Simulation summary

Formula  Symmetry  System  Functional  Result
Fe2Se3  R-3c  -  DFT-PBEsol  D(E) averaged from about 0.2 eV below to about 0.2 eV above EF 0.638 states/eV per atom; arithmetic mean of the Voigt and Reuss shear moduli 79.85 GPa; polycrystalline Young's modulus (Hill) 199.8 GPa; C11 246.5 GPa; C12 91.99 GPa; C13 89.57 GPa
Zr2Mo3Ir  R-3m  +3% shear strain between [11-20] and [1-100]  r²SCAN-L  D(E) averaged from about 0.2 eV below to about 0.2 eV above EF 0.773 states/eV per atom
VCo  Pm-3m  -  optB86b-vdW  D(E) averaged from about 0.2 eV below to about 0.2 eV above EF 1.108 states/eV per atom; mean magnitude of the group velocity on the Fermi surface 2.593 10⁵ m/s; spin polarization P close to the Fermi level 66.70 %; largest local magnetic moment (spin contribution) 1.177 Bohr magnetons
MoMnAl  I4mm  -  hybrid DFT (HSE06)  D(E) averaged from about 0.2 eV below to about 0.2 eV above EF 0.328 states/eV per atom; mean magnitude of the group velocity on the Fermi surface 4.100 10⁵ m/s; arithmetic mean of the Voigt and Reuss shear moduli 125.3 GPa; polycrystalline Young's modulus (Hill) 314.2 GPa; C11 391.2 GPa; C12 108.3 GPa